{"formula": "hafnium nitride (HfN)", "sg": "Fm-3m, #225", "case": "vacancy-mediated migration of Ni, occupying the N lattice site, associated with a missing N atom", "xc": "PBEsol on r²SCAN geometries", "remark": "the same calculation in r2SCAN missed its lab check", "activation energy of diffusion at a fixed vacancy concentration [eV]": 2.96}
{"formula": "Ir(111) with 3.9×10¹⁴ cm⁻² F adsorbed on the terrace", "case": "etch step *IrF5 + *F → IrF6(g) (the Ir is an adatom, and takes F from the terrace), 1.02 nm² surface cell", "xc": "rev-vdW-DF2//r²SCAN+rVV10", "remark": "not checked against measurements; the open-shell product is less sure", "reaction energy (to the separated products) [eV]": 2.51, "desorption energy of the gaseous product (from its lowest adsorbed form found) [eV]": 2.17}
{"formula": "H_i defect in amorphous In-Ga oxide, cation ratio In:Ga = 3:1", "case": "simulation cell of 180 atoms, sample ID 7", "xc": "DD-PBE0 + transition-state theory with r²SCAN prefactors", "remark": "a learned potential made the glass; the activation energy is too high, to judge by measurements", "activation energy of the defect's diffusivity (charge +1, 100 to 400 °C) [eV]": 1.20, "log10 of the diffusivity's Arrhenius prefactor in cm²/s (charge +1, 100 to 400 °C)": -0.9}
{"formula": "bare Ru(0001) versus amorphous SiO2 with 4.1 OH per nm²", "case": "initial uptake of bis(acetylacetonato)dicarbonylruthenium after the inhibitor aniline (100 Pa; a layer with a one-molecule gap in each cell wherever it stays), precursor at 10 Pa", "xc": "transition-state theory on r²SCAN+rVV10 (no better than guessing on published processes)", "remark": "this method missed its lab check on sticking probabilities; first steps on ideal surfaces, not a film's selectivity; one patch of a glass that a learned potential made; the slab has a lower form; this approach missed its lab check on selectivity; uptake on Ru(0001) may be too high; uptake on SiO2 is rough", "log10 of the uptake rate on Ru(0001) over that on SiO2 (250 °C)": 11.9, "log10 of the uptake rate on Ru(0001) over that on SiO2 (350 °C)": 10.4}
{"formula": "amorphous InGaZnO4 of low density (5.24 g/cm³)", "case": "Zn atom (neighbours O at 1.86, 1.87 and 2.04 Å; nearest metal Zn at 3.18 Å; 3.69 Å from the defect) at interstitial H (charge +1; as a hydroxyl; nearest metals Zn at 2.4 Å, Zn at 2.4 Å, In at 2.7 Å, In at 2.7 Å and In at 2.7 Å)", "xc": "r²SCAN ΔSCF", "remark": "not checked against measurements; a learned potential made the glass; without the cell's charged background, about 0.2 eV higher per unit of positive charge", "core-level Zn 2p binding-energy shift (relative to its element's mean in the defect-free film) [eV]": 0.35}
{"formula": "NaHg2", "sg": "P6/mmm, #191", "xc": "r²SCAN + Boltzmann transport with electron-phonon scattering", "remark": "this method missed its lab check on Hall coefficients for a constant mean free path; the lattice has imaginary phonons at 295 K in one or more functionals", "ordinary weak-field Hall coefficient at 295 K (negative if electron-like) (field along a) [×10⁻¹⁰ m³/C]": -1.46, "ordinary weak-field Hall coefficient at 295 K (negative if electron-like) (field along c) [×10⁻¹⁰ m³/C]": -3.64, "ordinary weak-field Hall coefficient at 295 K (negative if electron-like) (averaged over directions) [×10⁻¹⁰ m³/C]": -2.19, "phonon-limited Hall mobility at 295 K (from the means over directions) [cm²/(V s)]": 9.7}
{"formula": "Cl occupying a Ni site at the coincidence-site-lattice Σ9 (221)[1-10] symmetric tilt boundary in CsCl-type NiAl", "case": "most energetically favourable site, 1 impurity atom per 0.74 nm²", "xc": "r2SCAN", "shortest Cl-Al distance from the solute [Å]": 2.19, "shortest Cl-Ni distance from the solute [Å]": 2.30, "Voronoi volume of the Cl solute [Å³]": 15.3}
{"formula": "β-Si3N4", "sg": "P63/m", "case": "N on Si's site, charge -2, spin 1/2, about C1 symmetry, nucleus: Si with 4 N at 1.71 to 1.74 Å, 2.52 Å from the atom with the most spin", "xc": "PBEsol on HSE06 geometries", "net spin on the atom (in its Voronoi cell) [electrons]": 0.021}
{"formula": "4H-silicon carbide", "sg": "P6_3mc, #186", "case": "Cl-for-C substitution (Cl_{C}), C_h site, net magnetic moment 1 μB when the charge is +2 and 0 μB when it is +1", "xc": "DD-r²SCAN", "remark": "the spin is unsure; such barriers missed their lab check, and real ones can be far lower", "classical capture barrier from the configuration-coordinate curves (hole capture at charge +1) [eV]": 1.63, "Marcus capture barrier (hole capture at charge +1) [eV]": 2.24}
{"formula": "beta-gallium oxide", "sg": "C2/m, #12", "case": "interstitial C atom (C_{i}), overall spin moment 1 μB when the defect charge is -1, 0 μB when it is -2", "xc": "DD-r²SCAN", "remark": "the host also self-traps holes; such barriers missed their lab check, and real ones can be far lower", "Marcus capture barrier (hole capture at charge -2) [eV]": 1.99}
{"formula": "Si", "sg": "Fd-3m", "case": "Bi on Si's site at the Lomer edge dislocation, Burgers vector 1/2⟨110⟩, line along ⟨110⟩, glide plane (001), core structure: 5/7 ring, one defect per 15.4 Å of line", "xc": "r2SCAN", "remark": "this method missed its lab check; the crystal between the cell's cores is strongly sheared", "binding energy to the dislocation (positive if they attract, Fermi level 0.21 eV above the valence band) [eV]": 0.98, "binding energy to the dislocation (positive if they attract, Fermi level 0.54 eV above the valence band) [eV]": 1.16}
{"formula": "gas-phase ion-pair formation e⁻ + Si(allyl)F3 → SiF3⁻ + allyl⁺ + e⁻", "xc": "PBE0-D3(BJ)//ωB97X-D3(BJ)", "remark": "not checked against measurements", "thermochemical threshold energy at 0 K [eV]": 9.32}
{"formula": "free pair of neutral tellurium and iodine atoms", "case": "ΔE = E_pair − ΣE_atom, lowest electronic state identified", "xc": "scalar-relativistic MP2", "remark": "not checked against measurements", "interaction energy (1.4 Å apart) [eV]": 67.22, "interaction energy (1.5 Å apart) [eV]": 46.04, "interaction energy (1.6 Å apart) [eV]": 31.08, "interaction energy (1.8 Å apart) [eV]": 12.96, "interaction energy (2 Å apart) [eV]": 4.069, "interaction energy (2.2 Å apart) [eV]": -0.021}
{"formula": "wurtzite ZnO with 66.7% Mg on the cation sublattice", "case": "(0001) film, -2% biaxial strain, one Mg32Zn16O48 SQS, single-domain", "xc": "LDA", "remark": "the same calculation in r2SCAN+rVV10 missed its lab check", "piezoelectric constant d33,f of a clamped film (along its normal) [pm/V]": 6.02}
{"formula": "N at the Mo/β-Si3N4 coincidence phase boundary, (110) plane of Mo against (0001) plane of β-Si3N4", "case": "lowest-energy interstitial site, 1 solute per 1.05 nm², 15:2 surface-cell coincidence, twist 19.5°, Si3N4 strain 3.6% and 1.5%", "xc": "r2SCAN", "remark": "not checked against measurements; an idealized interface, with no sites tried inside the Si3N4", "segregation energy from an interstitial site in bulk Mo (negative if bound) [eV]": -2.03}
{"formula": "free pair of neutral strontium and indium atoms", "case": "lowest-energy spin-unrestricted solution found", "xc": "scalar-relativistic r²SCAN", "net number of unpaired spins (1.3 Å apart)": 1, "net number of unpaired spins (1.4 Å apart)": 1, "net number of unpaired spins (1.5 Å apart)": 1, "net number of unpaired spins (1.6 Å apart)": 3, "net number of unpaired spins (1.8 Å apart)": 3, "net number of unpaired spins (2 Å apart)": 3}